Calculated properties

Formula & Symmetry & System & Theory & Result \\
\hline
Ti$_5$VIr$_6$ & Immm, #71 & - & DFT-r2SCAN & NN Ti–Ir separation 2.58 Å; NN Ti–V separation 2.72 Å \\
LaY3Pd2 & Pmc21 & - & DFT-r2SCAN & spectral width of the hyperbolic regime 0.00 eV; interband ε$_2$ averaged over 800–2500 nm 32 \\
C$_3$H$_3$F$_3$NNaO$_3$S & Pnma, #62 & - & r²SCAN+rVV10 & 2p orbital population per C atom (occupied states) 2.3; normalized first moment of the occupied C 2p projected density of states about the VBM -4.68 eV; 2p orbital population per O atom (occupied states) 4.9; normalized first moment of the occupied O 2p projected density of states about the VBM -2.51 eV; 2p orbital population per N atom (occupied states) 3.6; normalized first moment of the occupied N 2p projected density of states about the VBM -2.20 eV \\
KMnCl$_3$·2H$_2$O & P$\bar{1}$, #2 & - & r²SCAN+U & 3p orbital population per K atom (occupied states) 6.0; normalized first moment of the occupied K 3p projected density of states about the VBM -12.20 eV; 3d orbital population per Mn atom (occupied states) 5.2; normalized first moment of the occupied Mn 3d projected density of states about the VBM -2.45 eV; 2p orbital population per O atom (occupied states) 5.0; normalized first moment of the occupied O 2p projected density of states about the VBM -5.25 eV \\
SrCoRuSi$_2$ & I$\bar{4}$m2, #119 & - & DFT-r2SCAN & interband imaginary permittivity ε″ at 0.5 eV 31; interband imaginary permittivity ε″ at 0.75 eV 18; interband imaginary permittivity ε″ at 1 eV 20; interband imaginary permittivity ε″ at 1.25 eV 20; interband imaginary permittivity ε″ at 1.5 eV 16; interband imaginary permittivity ε″ at 2 eV 13 \\
TmOsB$_4$ & Pbam, #55 & 189Os Mössbauer spectrum & DFT-r2SCAN & Os IS (vs. 189Ir source) 0.11 mm/s \\
NaCuTe$_2$Se$_4$ & I$\bar{4}$2m, #121 & - & r²SCAN+rVV10 & average volume per atom 26 Å3/atom \\
ordered PdIn$_{0.2}$Al$_{0.8}$ & P4/mmm, #123 & - & DFT-r2SCAN & 3p orbital population per Al atom (occupied states) 2.2; occupied Al 3p band center relative to the Fermi level -4.30 eV \\
KAgNpBr$_6$ & P$\bar{3}$1c, #163 & - & r²SCAN+rVV10 & basal-plane hole effective mass 5.6 m0 \\
Cs$_3$MgSn$_2$Cl$_9$ & P$\bar{3}$m1, #164 & - & DFT-HSE06 & calculated energy gap 3.1 eV \\
Sc$_4$C$_5$ & Pbam, #55 & - & DFT-r2SCAN & L* 64; a* 1; b* coordinate in CIELAB colour space -2; C* value in CIELAB color space 2 \\
ZrNBr & Pmmn & - & r²SCAN+rVV10 & single-crystal elastic constant C44 10.9 GPa; single-crystal elastic constant C55 15.0 GPa; single-crystal elastic constant C66 80.7 GPa \\
Fe2Ni2Cu & C2/m & - & DFT-r2SCAN & saturation magnetic polarisation J$_s$ 1.48 T; spin polarization at E$_F$ -53 % \\
cubic MgZrF$_6$ & - & - & DFT-r2SCAN & dE_g/dP 41.8 meV/GPa; calculated derivative of the band gap with respect to ln V -3.40 eV; calculated direct-gap volume deformation potential a$_V$ -3.40 eV; bulk modulus B 81.4 GPa \\
C$_{14}$H$_{15}$NO$_6$ & P$\bar{1}$, #2 & - & r²SCAN+rVV10 & DOS effective mass m$_d$* of the conduction band 13 m0; conduction-band effective DOS at 300 K 1.1e+21 per cm³; energy separation between the two lowest conduction bands 0.11 eV; DOS effective mass m*$_{DOS}$ (holes) 15 m0; hole effective density of states (Nv) at 300 K 1.4e+21 per cm³; energy separation between the two highest valence bands 0.12 eV \\
BaMg$_3$Al & P2$_1$/m, #11 & - & DFT-r2SCAN & calculated energy gap 0.0 eV \\